1. low-density non-crystalline InGaZnO4 (mass density 5.53 g/cm³), Zn atom (with a share of the trapped electrons; neighbours O at 1.95 Å; H at 1.67 Å; nearest metal In at 2.56 Å; 1.22 Å from the defect) at an O vacancy holding one H (charge -1; as H on metal; the missing O was bonded to 1 In and 2 Zn; nearest metals Zn at 1.2 Å, In at 1.9 Å, Zn at 2.1 Å, Ga at 3.1 Å and Zn at 3.7 Å): r²SCAN (remark: such values missed their lab check; a learned potential made the glass; metals trap two of the electrons, and in HSE06 such forms are almost never as stable as charge +1; includes a lasting rearrangement of the glass) quadrupole coupling C_Q of ⁶⁷Zn 40.8 MHz, field-gradient asymmetry η 0.10
2. wurtzite ZnO with Mg on 16.7% of the cation sites, (0001) film at +2% biaxial strain, one quasi-random Zn40Mg8O48 cell: r²SCAN+rVV10 mean Born effective charge of Zn (perpendicular to c) 2.08 e, mean Born effective charge of Zn (along c) 2.09 e, mean Born effective charge of Mg (perpendicular to c) 1.90 e, mean Born effective charge of Mg (along c) 2.01 e, mean Born effective charge of O (perpendicular to c) -2.05 e, mean Born effective charge of O (along c) -2.08 e
3. hydroxylated α-cristobalite SiO2(101) with 4.9 single silanols per nm², reaction O-Hf(OMe)3* + H → O-Hf(OMe)2* + MeOH (ligand's removal by a hydrogen atom; following O-H* + Hf(OMe)4 → O-Hf(OMe)3* + MeOH; the grafted Hf is bonded to one O and one OH of the surface), 1.63 nm² cell: r²SCAN+rVV10 H-O distance at the transition state (a bond that the reaction forms) 1.24 Å, Hf-O distance at the transition state (a bond that the reaction breaks) 2.12 Å, lower bound on the transition state's imaginary frequency 918 cm-1
4. solid Sn(C9H15N2Si)Cl3 (C9H15N2Si has SMILES Cc1cccc([N-][Si](C)(C)C)n1), molecular crystal, space group P-1, 4 formula units per primitive cell: rev-vdW-DF2 mean Sn-Cl bond length 2.378 Å, mean Sn-N bond length 2.179 Å, shortest intermolecular Cl-C contact 3.38 Å, shortest intermolecular Cl-H contact 2.84 Å, shortest intermolecular H-H contact 2.27 Å, shortest intermolecular Sn-Cl contact 3.90 Å
5. a-HfO2, one Kr atom, at one cell's lowest site, centred 1.94 Å from the nearest atom of the undisturbed glass, closest contact Kr to O 2.70 Å: rev-vdW-DF2 on r²SCAN+rVV10 geometries (remark: not checked against measurements; a learned potential made the glass; bonds of the glass change) solution energy (from the free gas, negative if bound) 2.28 eV
6. BH3/Si(100)-(2×1)-Cl (one Cl bonded to each dimer atom), coverage 0.85 per nm², intact: r²SCAN+rVV10 (remark: at best metastable, as a reacted form is lower in r2SCAN+rVV10) shortest bond from adsorbate B to surface Cl 2.13 Å, largest change in B-H bond length on adsorption 0.016 Å
7. amorphous Al2O3 with 7.2 OH/nm², reaction CF3COOH → C2O2F3* + H*, 1.11 nm² cell, gas at 10 Pa: transition-state theory on optB88-vdW//r²SCAN+rVV10 (remark: r2SCAN+rVV10 missed its lab check on sticking probabilities; no saddle was found; one patch of a glass that a learned potential made; the product can fall back, so it assumes a further step that takes 1 s; the slab has a lower form) log10 of the net rate per site in s⁻¹, ignoring competing reactions (150 °C) 4.3, log10 of the net rate per site in s⁻¹, ignoring competing reactions (250 °C) 1.3, log10 of the net rate per site in s⁻¹, ignoring competing reactions (350 °C) -1.2, log10 of the net rate per site in s⁻¹, ignoring competing reactions (450 °C) -3.0
8. PH3 on the hydroxylated (0001) surface of hexagonal La2O3 carrying 10.0 OH groups per nm², coverage 0.83 per nm², intact: r²SCAN+rVV10 (remark: one of several forms of this termination; the surface is metastable, as it has a lower form; a bond of the surface opens) shortest bond from adsorbate P to surface La 3.36 Å, largest change in P-H bond length on adsorption -0.005 Å